Computed values

Q: What does PET-OMat-S (machine-learned potential) give for AgCuCdPbSe4 (I-4)?
A: The V/N is 27.9 Å³ per atom.

Experiment gives Hg0.8Cd0.2Te (alloy, F-43m) a band gap of 0.16 eV (298 K, optical absorption).
Q: What does B1WC give for CdHg₄Te₅ (I4̄, #82)?
A: The computed minimum direct band gap is 0.353 eV.

Task: estimate the HSE06 result for W4CuAl5 (P4/mmm).
Answer: density of states N(E) averaged over approximately EF ± 0.2 eV 0.428 states/eV per atom

Task: estimate the RPA@r²SCAN result for CaF₄Sr (P4/mmm, #123).
Answer: formation energy -4.18 eV per atom

Q: What does SOGGA give for tetragonal perovskite barium metatitanate (-2.4% biaxial strain in the (110) plane, other dimensions held)?
A: The E_strain is 17.76 meV atom⁻¹ and the half-trace of the in-plane stress tensor (compression negative) is -9.799 GPa.

Q: What does evGW0@r²SCAN give for BaS₄Sn₂Sr (P2/m, #10) (on the lattice of BaSrSn2Se4)?
A: The computed minimum direct band gap is 2.046 eV.

Q: What does PET-MAD-S 1.6 (machine-learned potential) give for K₃NaSe₄Zn₂ (Cm, #8)?
A: The V/N is 28.1 Å³ per atom.

Q: What does HISS give for delafossite copper indium oxide (R3̄m, #166) (-0.75% uniaxial strain along [11-20])?
A: The computed minimum direct band gap is 3.697 eV, the E_strain is 0.389 meV atom⁻¹ and the axial stress under uniaxial loading (tensile positive) is -1.246 GPa.

Task: estimate the PBEsol result for Br₅Fr₂NbSe (I4mm, #107).
Answer: bulk modulus B 11 GPa

Q: What does PET-MAD-S 1.6 (machine-learned potential) give for Hf₂S₅SeTi (P1, #1) (remark: doubtful: it includes the strain energy of another functional's geometry)?
A: The enthalpy of mixing ΔH_mix from the R3̄ end members Hf₂TiSe₆ and Hf₂TiS₆ is 1.358 meV atom⁻¹.

Task: estimate the r²SCAN+rVV10 result for Fe₃ScTi₂ (P4/mmm, #123).
Answer: density of states N(E) averaged over approximately EF ± 0.4 eV 0.704 states/eV per atom

Q: What does r²SCAN+D3(BJ) give for Cl₆Cu₂Sn (R3, #146) (-1.5% biaxial strain in the (0001) plane)?
A: The computed minimum direct band gap is 1.036 eV.

Task: estimate the PET-OMat-S+D3(BJ) (machine-learned potential) result for BaCsSb (P4/nmm, #129).
Answer: VRH shear modulus G 5.87 GPa, Hill Young's modulus EH 15.31 GPa, elastic tensor component C11 21.55 GPa, elastic tensor component C12 5.40 GPa, elastic tensor component C13 9.84 GPa and elastic tensor component C33 26.67 GPa

Task: estimate the HSE06 result for Br₆Cs₂KMo (Fm3̄m, #225).
Answer: density ρ 3.851 g cm⁻³, average nearest-neighbor distance 2.948 Å, unit cell dimension a 11.49 Å and average Br-site bond length (first coordination sphere) 2.598 Å

Q: What does r2SCAN give for Cl₅CoFSn (P1, #1)?
A: The VRH shear modulus G is 21.34 GPa, the Hill Young's modulus EH is 52.98 GPa, the highest zone-center phonon frequency of the computed cell is 410.6 cm^-1, the maximum local spin moment is 2.611 μB, the enthalpy of mixing ΔH_mix from the R3̄ end members CoSnF₆ and CoSnCl₆ is 37.19 meV atom⁻¹ and the Poisson's ratio (Hill) is 0.241.

Task: estimate the LDA result for AgCd₃ (Cmmm, #65).
Answer: V/N 18.5 Å³ per atom